DFT results

Task: estimate the HSE06-D3(BJ)//r2SCAN+rVV10 result for HfCl4 adsorbed on a full inhibitor layer of trimethoxy(propyl)silane (bound by Si(nPr)(OMe)3 + H* → SiC5H13O2* + CH4O; 2.0 per nm²) on a-TiO<sub>2</sub> with an OH site density of 4.1 sites/nm² (surface cell area 1.46 nm²) (remark: not checked against measurements; it binds more strongly between the inhibitors; one patch of a glass that a learned potential made).
Answer: adsorption energy for molecular (undissociated) adsorption, negative if favorable -1.48 eV

Task: estimate the HSE06 ΔSCF on r2SCAN geometries result for the nearest metal to an H on metal at interstitial H (charge -1) in amorphous oxide of In and Ga in the atomic ratio 1:1 (remark: not checked against measurements; a learned potential made the glass; without the cell's charged background, about 0.2 eV higher per unit of positive charge; some sites include a lasting rearrangement of the glass; most sites probably have a lower form).
Answer: minimum In 3d core-level binding-energy shift over 6 In sites (relative to the In mean in the defect-free film) -0.84 eV and E<sub>b</sub>(In 3d, highest of 6 In sites) − E<sub>b</sub>(In 3d, defect-free film mean) 0.19 eV